crystal & space group & case & theory & remark & result \\
\hline
MoTlOCl4 & No. 5 & two-dimensional (2D) nanosheet, 2 layers thick & PBEsol+DMFT & - & largest lasting moment of a d shell in the paramagnet 0.899 μB; largest instantaneous moment of a d shell 1.716 μB \\
Fe3CoPtNi3 & No. 99 & Li substitutional on Ni (LiNi) (next to 4 Fe, 4 Ni and 4 Pt), on 1 of 12 sublattice sites & PBEsol & - & lattice constant a 3.537 Å; lattice constant c 7.280 Å; mean distance from the doped site to its 12 nearest neighbours 2.560 Å; change in volume per atom 0.021 % \\
Mg3SeS2 & No. 6 & - & r²SCAN & - & hole mass (harmonic mean over directions) 0.797 m_e; energy of mixing from MgSe and MgS in the R3m structure 7.804 meV/atom \\
Hf2W2C3 & P-1 & - & LDA & - & density of states within about 0.4 eV of the Fermi level 0.381 states/eV per atom \\
Ca2Ir2Al3 & No. 12 & - & r²SCAN & - & volume 19.9 Å³ per atom \\
CoPd2 & Immm & - & PBEsol & - & lowest optical phonon at the zone centre (negative if imaginary) 136.2 cm⁻¹ \\
CsBr3 & No. 166 & (11-20)-oriented surface, slab thickness = 12.8 Å & HISS+SOC & doubtful: it includes the strain energy of another functional's geometry & surface energy 0.06 J/m² \\
rhombohedral CrCl3 & No. 148 & two-dimensional (2D) nanosheet, 1L & rev-vdW-DF2+SOC & - & electron affinity 4.99 eV \\
BaPdAlSi2 & No. 119 & (100)-oriented surface, slab thickness = 4.3 Å & HSE06 & - & work function 3.22 eV \\
AgBiF4 & No. 123 & - & HSE06 & - & volume 15.5 Å³ per atom \\
Mg8Ru3RhIr2Au2 & Pm & - & PBEsol & - & volume 15.1 Å³ per atom \\
HfZrTaTe6 & No. 8 & - & SCAN+rVV10 & doubtful: it includes the strain energy of another functional's geometry & energy of mixing from Hf2TaTe6 and Zr2TaTe6 in the C2/m structure -0.416 meV/atom \\